Computed values

compound; symmetry; method; remark; E_form [eV atom⁻¹]
BAl₄PSb₄; R3m, No. 160; MS-PBEl; -; -0.04
MoAlSi; Fdd2; r²SCAN+SOC; -; -0.39
KRb₂Cu₃P₂; R3̄m, No. 166; r²SCAN; -; -0.37
VMnFeSn; F4̄3m, No. 216; optPBE-vdW; -; -0.03
Mo₂SSe₃; P3̄m1, No. 164; DFT-LDA; doubtful: it includes the strain energy of another functional's geometry; -0.56
LiSrP; P-6m2; SevenNet-l3i5 (machine-learned potential); -; -0.92
MgMnPd4Au2N2; I4/mmm; PET-OMat-S (machine-learned potential); not the ground state; -0.17
Mg₄CuGa; I422, No. 97; DFT-LDA; -; -0.12
In₂GaAs₃; P3m1, No. 156; vdW-DF-cx; doubtful: it includes the strain energy of another functional's geometry; -0.18
Sr₅Te₃SSe; Cm, No. 8; optB88-vdW; doubtful: it includes the strain energy of another functional's geometry; -2.01
La2Rh; R-3m; r²SCAN; doubtful: it relaxed to a cell whose proportions differ from the given one's by over 8%; -0.62
TiPdPtIn; F4̄3m, No. 216; BEEF-vdW; -; -0.60